Calculated properties

r²SCAN run on X1-Lu2O5Si, niobium incorporated on the lutetium sublattice (site 2 of 2), sublattice concentration 1/8 finished: net magnetic moment of the simulation cell (spin only) = 2 Bohr magnetons
HSE06 run on NiPt4 in I4/m, neutral interstitial oxygen atom, supercell size: 30 atoms finished: net magnetic moment of the simulation cell (spin only) = 18.01 Bohr magnetons, highest spin magnetic moment among all atomic sites = 1.447 Bohr magnetons
LDA run on GeMg2O4 in Fd-3m, copper incorporated on the germanium sublattice, 12.5% Cu substitution finished: net magnetic moment of the simulation cell (spin only) = 3 Bohr magnetons, highest spin magnetic moment among all atomic sites = 0.980 Bohr magnetons
PBEsol run on C40 CrSi2 in P6222, Bi substituting for Si, 1 in 18 finished: net magnetic moment of the simulation cell (spin only) = 0.938 Bohr magnetons, highest spin magnetic moment among all atomic sites = 0.192 Bohr magnetons
PBEsol run on BeCl3Rb in C2/m, neutral interstitial hydrogen atom, supercell size: 30 atoms finished: net magnetic moment of the simulation cell (spin only) = 1 Bohr magnetons, highest spin magnetic moment among all atomic sites = 0.680 Bohr magnetons
r2SCAN+rVV10 run on CoO6Pb2W in C2/m, chromium incorporated on the cobalt sublattice, sublattice concentration 1/4 (remark: not the ground state) finished: net magnetic moment of the simulation cell (spin only) = 11 Bohr magnetons, highest spin magnetic moment among all atomic sites = 2.576 Bohr magnetons
LDA run on palmierite-type Ba3Nb2O8 in R-3m, Hf substituting for Ba (4-fold site), 1 in 6 (remark: doubtful: the moment doesn't fit the electron count, so bands are partly filled on this k-mesh) finished: net magnetic moment of the simulation cell (spin only) = 1.001 Bohr magnetons, highest spin magnetic moment among all atomic sites = 0.627 Bohr magnetons
r2SCAN+rVV10 run on GeSe, Al substituting for Ge in a sheet, 6.25% Al finished: net magnetic moment of the simulation cell (spin only) = 1 Bohr magnetons, highest spin magnetic moment among all atomic sites = 0.254 Bohr magnetons
LDA run on BaO3Sn in I4/mcm, nitrogen incorporated on the oxygen sublattice (site 2 of 2), sublattice concentration 1/18 finished: net magnetic moment of the simulation cell (spin only) = 1.009 Bohr magnetons, highest spin magnetic moment among all atomic sites = 0.661 Bohr magnetons
PBEsol run on tetragonal CaO4W, iron incorporated on the tungsten sublattice, 25% Fe substitution finished: net magnetic moment of the simulation cell (spin only) = 2 Bohr magnetons, highest spin magnetic moment among all atomic sites = 1.238 Bohr magnetons
r2SCAN+D3(BJ) run on Hg2Se7Zn5 in Imm2, copper incorporated on the mercury sublattice, sublattice concentration 1/4 (remark: doubtful: the moment doesn't fit the electron count, so bands are partly filled on this k-mesh) finished: net magnetic moment of the simulation cell (spin only) = 0.664 Bohr magnetons, highest spin magnetic moment among all atomic sites = 0.202 Bohr magnetons
SCAN run on AlCoMn2 in F-43m, antimony incorporated on the aluminum sublattice, 25% Sb substitution finished: net magnetic moment of the simulation cell (spin only) = 34 Bohr magnetons, highest spin magnetic moment among all atomic sites = 3.679 Bohr magnetons
PBEsol run on PbS4Tl2Zr in C2/c, neutral interstitial hydrogen atom, supercell size: 32 atoms (remark: doubtful) finished: net magnetic moment of the simulation cell (spin only) = 0.184 Bohr magnetons, highest spin magnetic moment among all atomic sites = 0.033 Bohr magnetons
rev-vdW-DF2 run on ordered Hf0.25Zr0.75S0.75Se1.25 in Cm, bismuth incorporated on the zirconium sublattice (next to 2 S and 4 Se), sublattice concentration 1/6 (remark: doubtful) finished: net magnetic moment of the simulation cell (spin only) = 0.194 Bohr magnetons, highest spin magnetic moment among all atomic sites = 0.022 Bohr magnetons
optPBE-vdW run on fergusonite NbO4Y in C2/c, indium incorporated on the niobium sublattice, sublattice concentration 1/4 finished: net magnetic moment of the simulation cell (spin only) = 2 Bohr magnetons, highest spin magnetic moment among all atomic sites = 0.414 Bohr magnetons
TM run on wurtzite BeO in P63mc, In substituting for Be, 1 in 18 (remark: doubtful: the moment doesn't fit the electron count, so bands are partly filled on this k-mesh) finished: net magnetic moment of the simulation cell (spin only) = 0.781 Bohr magnetons, highest spin magnetic moment among all atomic sites = 0.223 Bohr magnetons
vdW-DF-cx run on As3K2 in Fmmm, neutral arsenic vacancy (site 1 of 2), supercell size: 30 atoms finished: net magnetic moment of the simulation cell (spin only) = 1 Bohr magnetons, highest spin magnetic moment among all atomic sites = 0.260 Bohr magnetons
BEEF-vdW run on Li4CuCl5 in R3m, Pd substituting for Li (site 3 of 4), 1 in 16 finished: net magnetic moment of the simulation cell (spin only) = 1 Bohr magnetons, highest spin magnetic moment among all atomic sites = 0.533 Bohr magnetons
r²SCAN run on chalcopyrite AlCuSe2, nickel incorporated on the copper sublattice, 25% Ni substitution finished: net magnetic moment of the simulation cell (spin only) = 1 Bohr magnetons, highest spin magnetic moment among all atomic sites = 0.876 Bohr magnetons
TASK run on tetragonal BaO4W, cerium incorporated on the barium sublattice, sublattice concentration 1/4 finished: net magnetic moment of the simulation cell (spin only) = 2 Bohr magnetons, highest spin magnetic moment among all atomic sites = 1.082 Bohr magnetons
r2SCAN+rVV10 run on C2Ga2MnV3 in P3m1, titanium incorporated on the manganese sublattice, sublattice concentration 1/4 (remark: doubtful) finished: net magnetic moment of the simulation cell (spin only) = 8.31 Bohr magnetons
mBJ run on FH3K4 in I4/mmm, neutral hydrogen vacancy (site 2 of 2), supercell size: 32 atoms finished: net magnetic moment of the simulation cell (spin only) = 1 Bohr magnetons, highest spin magnetic moment among all atomic sites = 0.006 Bohr magnetons
r²SCAN run on CrCsTe2 in R3m, neutral chromium-on-tellurium antisite defect (site 1 of 2), supercell size: 28 atoms finished: net magnetic moment of the simulation cell (spin only) = 29 Bohr magnetons, highest spin magnetic moment among all atomic sites = 4.136 Bohr magnetons
PBEsol run on Cs2MnP2Se6 in P21/c, arsenic incorporated on the selenium sublattice (site 2 of 3), 4.17% As substitution finished: net magnetic moment of the simulation cell (spin only) = 19 Bohr magnetons, highest spin magnetic moment among all atomic sites = 4.335 Bohr magnetons
TM run on wurtzite SZn, nickel incorporated on the zinc sublattice, sublattice concentration 1/18 finished: net magnetic moment of the simulation cell (spin only) = 2 Bohr magnetons, highest spin magnetic moment among all atomic sites = 1.316 Bohr magnetons
BEEF-vdW run on cubic perovskite BaO3Zr, phosphorus incorporated on the oxygen sublattice, sublattice concentration 1/24 finished: net magnetic moment of the simulation cell (spin only) = 1 Bohr magnetons, highest spin magnetic moment among all atomic sites = 0.320 Bohr magnetons
PBEsol+D3 run on MgS3Zn2 in P63mc, chlorine incorporated on the sulfur sublattice (next to 3 Mg and 1 Zn), 16.7% Cl substitution (remark: doubtful: the k-mesh, or the interpolation on it, may be too coarse) finished: net magnetic moment of the simulation cell (spin only) = 0.225 Bohr magnetons, highest spin magnetic moment among all atomic sites = 0.023 Bohr magnetons
r²SCAN run on AsB8N3P4 in Pmm2, zinc incorporated on the boron sublattice (site 1 of 6), 6.25% Zn substitution (remark: doubtful) finished: net magnetic moment of the simulation cell (spin only) = 0.333 Bohr magnetons, highest spin magnetic moment among all atomic sites = 0.035 Bohr magnetons
PBEsol run on RbNaO in P4/nmm, neutral Na vacancy, 24-atom cell finished: net magnetic moment of the simulation cell (spin only) = 1 Bohr magnetons, highest spin magnetic moment among all atomic sites = 0.100 Bohr magnetons
r²SCAN run on double perovskite CrMn2O6Sb, neutral manganese vacancy, supercell size: 40 atoms (remark: not the ground state) finished: net magnetic moment of the simulation cell (spin only) = 45 Bohr magnetons, highest spin magnetic moment among all atomic sites = 4.354 Bohr magnetons
r²SCAN run on Sn6SiO8 in F-43m, Mn substituting for Sn, 16.7% Mn finished: net magnetic moment of the simulation cell (spin only) = 5 Bohr magnetons, highest spin magnetic moment among all atomic sites = 4.146 Bohr magnetons
PBEsol run on ScSe2, zirconium incorporated on the scandium sublattice in a sheet, sublattice concentration 1/12 finished: net magnetic moment of the simulation cell (spin only) = 1 Bohr magnetons, highest spin magnetic moment among all atomic sites = 0.322 Bohr magnetons